Simulation summary

Cu5Ge (Cmmm), neutral antisite germanium on the copper sublattice (site 1 of 3), 36-atom supercell, Ge-rich conditions; AM05 (remark: doubtful: it includes the strain energy of another functional's geometry); formation energy: 0.61 eV
Cr2Ti3NbN6 (P3m1); PBEsol+DMFT; largest lasting moment of a d shell in the paramagnet: 2.540 μB; largest instantaneous moment of a d shell: 2.841 μB
Ni6Zn2N (Fm-3m), (111) facet, slab thickness = 4.2 Å; HSE06; density of states within about 0.2 eV of the Fermi level: 0.531 states/eV per atom
LaIrAl2 (R3m), (11-20) facet, slab thickness = 8.7 Å; HISS+SOC; work function: 3.81 eV
Au2CuIn (I4/mmm), (100) facet, slab thickness = 4.2 Å; LDA; work function: 4.46 eV
tantalum(III) nitride (TaN) (P-62m), substitutional silver on the tantalum site (3-fold site), dopant: Ag, 5.56%; r²SCAN; lattice constant a: 5.223 Å; lattice constant c: 2.901 Å; mean distance from the doped site to its 3 nearest neighbours: 2.180 Å; change in volume per atom: 0.573 %
Hf2Ti5N7 (R-3m), substitutional oxygen on the nitrogen site (site 1 of 4), dopant: O, 14.3%; r²SCAN; lattice constant a: 3.031 Å; mean distance from the doped site to its 6 nearest neighbours: 2.318 Å; change in volume per atom: 0.003 %
1T-titanium(IV) selenide, substitutional rhenium on the titanium site, dopant: Re, 11.1%; HLE17 (remark: doubtful); net spin moment of the cell: 2.692 μB; largest spin moment on one atom: 2.064 μB
1T-silicon ditelluride (P-3m1), substitutional lead on the silicon site, substituted fraction x = 1/9; rSCAN (remark: doubtful: it includes the strain energy of another functional's geometry); substitution energy: -0.03 eV
YHfZn2 (P4/mmm), substitutional cadmium on the zinc site, substituted fraction x = 1/16; HSE06; substitution energy: 0.36 eV
Rb2KPdF6 (I4/m); r²SCAN; density of states within about 0.4 eV of the Fermi level: 0.285 states/eV per atom
BaPbI, neutral vacant iodine site in a sheet, pure-element reservoirs, 24-atom supercell; r²SCAN (remark: doubtful); formation energy: 3.18 eV
Cu2CdGeSe3S (Cm); PBEsol; volume: 21.9 Å³ per atom
KSbO3 (Fd-3m); r²SCANh; calculated widest gap near the Fermi level: 2.878 eV; calculated gap between filled and empty levels: 2.878 eV
Ti3TaWC5 (R3m), neutral antisite titanium on the tantalum sublattice, supercell of 40 atoms; r²SCAN; density of states within about 0.4 eV of the Fermi level: 0.280 states/eV per atom
BaGaAlTe4 (P4/nbm), (100) facet, slab thickness = 12.6 Å; PBEsol; surface energy: 0.23 J/m²